Within r2SCAN on HSE06 geometries, Be on Ga's site next to a vacancy of Ga in wurtzite GaN in P63mc (charge -1, spin 3/2, about C1 symmetry, nucleus: Ga with 4 N at 1.92 to 1.95 Å, 5.23 Å from the atom with the most spin) (remark: the isotropic part lacks core polarization; in a test radical the isotropic part was over 25% off the all-electron value) is found to have an isotropic ⁶⁹Ga hyperfine coupling a of -33.7 MHz and an axial ⁶⁹Ga hyperfine coupling b (A∥ = a + 2b) of 0.36 MHz.
Within hybrid DFT (HSE06), Ga on As's site next to interstitial H in zinc-blende GaAs in F-43m (charge 0, spin 1/2, about Cs symmetry, nucleus: Ga with 4 As at 2.45 to 2.47 Å, 6.22 Å from the atom with the most spin, mean of 2 alike) (remark: the isotropic part lacks core polarization) is found to have an isotropic ⁶⁹Ga hyperfine coupling a of 31.3 MHz and an axial ⁶⁹Ga hyperfine coupling b (A∥ = a + 2b) of 5.68 MHz.
Within DD-PBE0 on HSE06 geometries, a beryllium–chlorine defect pair (Be_Ga–Cl_O) in β-Ga2O3 in C2/m (charge +1, spin 1/2, on the Ga site with 4 O at a mean 1.84 Å and the O site with 3 Ga at a mean 1.91 Å, about C1 symmetry, nucleus: Ga with 4 O at 1.82 to 1.94 Å, 1.94 Å from the atom with the most spin) (remark: the isotropic part lacks core polarization) is found to have an isotropic ⁶⁹Ga hyperfine coupling a of -57.8 MHz and an axial ⁶⁹Ga hyperfine coupling b (A∥ = a + 2b) of 1.02 MHz.
A copper-on-gallium substitution (Cu_Ga) in zinc-blende GaP in F-43m (charge -1, spin 1/2, about C1 symmetry, nucleus: Ga with 4 P at 2.36 to 2.38 Å, 3.75 Å from the atom with the most spin, mean of 2 alike) was studied in DD-PBE0 on HSE06 geometries (remark: the isotropic part lacks core polarization), where its isotropic ⁶⁹Ga hyperfine coupling a equals 23.0 MHz and its axial ⁶⁹Ga hyperfine coupling b (A∥ = a + 2b) equals 6.18 MHz.